Calculated properties

Calculations on Hᵢ migration in cubic C (Fd-3m, No. 227) (path: the lowest for long-range travel, charge -1) with DFT (PBEsol) (remark: the same calculation in r2SCAN missed its lab check) yield an activation volume for migration (positive when the barrier increases with pressure) of -0.6 Å3, a minimum ∂Em/∂ε_biax over orientations, (001) plane, tensile strain positive of -21 meV/%, a highest slope of migration energy vs. tensile biaxial strain in the (001) plane among hop orientations of 127 meV/%, a min. dE_m/dε over orientations (uniaxial stress ∥ [110], tensile ε > 0) of -134 meV/% and a maximum strain derivative of the migration barrier over orientations, uniaxial stress along [110] (tensile strain positive) of 114 meV/%.
With r2SCAN+rVV10, we obtain for the reaction Hf-O + HCl → Hf-Cl + H-O of one molecule with one Hf-O bond in HfO₂ (amorphous) (local geometry of one site picked for low-energy transition and final states: 1.92 Å bond from the attacked Hf (7 O ligands) to the leaving O (bound to 2 Hf, 113° apart)) (remark: a learned potential made the glass; the molecule falls apart with no barrier; the attacked bond doesn't fully break) a calculated Γ-point band gap of the product supercell of 4.30 eV.
With r2SCAN+rVV10, we obtain for an isolated Mo adatom on Au(100) (remark: this method missed its lab check on metal adatoms; functionals disagree on its spin; one such structure, met by chance) an E_ads relative to the isolated atom, incorporated or surface-restructured configuration of -3.845 eV.
With ωB97X-D3(BJ), we obtain for the product complex of the gas-phase reaction Al(CH3CH(CH3)O)(CH3)2 + Si(OCH3)(OSiH3)3 → Al(OSi(OSiH3)3)(CH3)2 + CH3CH(CH3)OCH3 (singlet; second reactant: a molecular model of a methoxy group; surface modeled: silica) a r(Al–O) of the scissile bond of 1.96 angstrom, a MBO of the Al–O bond that breaks in the reaction of 0.46, a r(C–O) of the scissile bond of 3.63 angstrom, a MBO of the C–O bond that breaks in the reaction of 0.00, an Al–O distance (bond formed in the reaction) of 1.76 angstrom and a MBO(Al–O) for the bond formed during the reaction of 0.93.
With harmonic transition-state theory on rev-vdW-DF2, we obtain for the reaction CH3NHCCH2* → CH2CNHCH2* + H* on Co/Si-terminated CoSi(100) (remark: this method missed its lab check on barriers) a log10 of the forward rate coefficient in s⁻¹ at 200 °C of 3.9, a log10 of the forward rate coefficient in s⁻¹ at 300 °C of 5.4, a log10 of the forward rate coefficient in s⁻¹ at 400 °C of 6.5 and a lg(k_rev/s⁻¹) at 300 °C, site-normalised, unit coverages of 8.3.
Calculations on ZrO₂:Sb (Pca2₁, 18.8% cation-site substitution, 4.69% of O sites vacant for charge balance) (0 GPa, Zr₂₆Sb₆O₆₁ quasirandom supercell, single configuration) with r2SCAN+rVV10 yield a mean strain-clamped static permittivity, electronic plus ionic of 26.7, a κ along the long axis a (static, fixed strain) of 23.5, a static dielectric constant along b at fixed strain of 28.2 and a low-frequency dielectric constant along [001], the polar axis, at constant strain of 28.3.
Calculations on an O atom (neighbours Zn at 1.95 Å (which has 5 O), Zn at 1.99 Å (4 O), In at 2.10 Å (5 O), Zn at 2.12 Å (4 O)) in a-InGaZnO (In:Ga:Zn = 1:1:2) (quenched structure 3, no defects, broadening of 1 eV, energy axis shifted so the ZnO peak matches experiment) with LAK with a full core hole on r2SCAN geometries (remark: not checked against measurements; a learned potential made the glass) yield a σ_peak (O K-edge absorption, 1st of 3 peaks) of 1.18 Mb, a maximum cross-section σ_max of O K-edge absorption peak 2 of 3 of 0.50 Mb and a photoabsorption cross-section σ at the 3rd of 3 O K-edge peaks of 0.44 Mb.
Calculations on an F atom (in C4F4; bonded to C; F-C 1.37 Å; one of 2 alike) of reacted hexafluorobutadiene (split into 2 × F (on Al) and C4F4 (on Al and Ni)) on pristine NiAl(110) (adsorbed at a surface density of 1.08 × 10¹⁴ per cm²) with RPBE ΔSCF on r2SCAN+rVV10 geometries (remark: its lab check passed, but had no case like this; other products may be lower) yield a F 1s binding energy (referenced to the Fermi level, calibrated to one measured line) of 685.62 eV.